First-principles data

[r²SCAN+rVV10] SrScBi in #139: real dielectric function ε1(633 nm) = 11, Im(ε) at 633 nm = 4.7